Calculated properties

We ran PBEsol on the (111) surface of MoO2 (space group Fm-3m) (8.5 Å film) and found that its ionization potential is 4.67 eV.
We ran r²SCAN+SOC on the (001) surface of CsGaSe2 (space group C2/c) (11.3 Å film) and found that its ionization potential is 5.25 eV.
We ran HLE16 on a (010) slab of AlAs3Ga2 (space group Cc, monoclinic) (10.4 Å slab) and found that its ionization potential is 6.41 eV.
When a (100) slab of SrS3 (strontium trisulfide) (space group Aea2, orthorhombic) (13.5 Å slab) is calculated with PBEsol, the ionization potential is 4.44 eV.
We ran r²SCAN+D3(BJ) on a nanosheet of SiSe2 (silicon diselenide) (space group P-4m2, tetragonal) (3-layer stack) and found that its ionization potential is 5.08 eV.
When a slab cut parallel to the (110) plane of BaPdS2 (t ≈ 11 Å, outermost Ba atoms replaced with Sr) is calculated with r²SCAN, the ionization potential is 3.82 eV.
When a (010) slab of ClMnS2Sb (space group Pnma, orthorhombic) (7.5 Å slab) is calculated with r²SCAN (remark: not the ground state), the ionization potential is 5.56 eV.
When a (010) slab of AsCsH (space group C2/m, monoclinic) (5.6 Å slab) is calculated with HSEsol, the ionization potential is 2.01 eV.
When the (11-20) surface of BaZnSi (space group P63/mmc) (8.6 Å film) is calculated with HSE06, the ionization potential is 3.17 eV.
We ran HISS on a (010) slab of CdO3SnZn (space group P2_1/m, monoclinic) (6.6 Å slab) and found that its ionization potential is 5.69 eV.
When a (100) slab of Br2HK (space group I4/mcm, tetragonal) (7.3 Å slab) is calculated with TASK, the ionization potential is 7.43 eV.
When a sheet of Sb2SeTe2 (space group P21/m) (2 layers) is calculated with TASK, the ionization potential is 4.79 eV.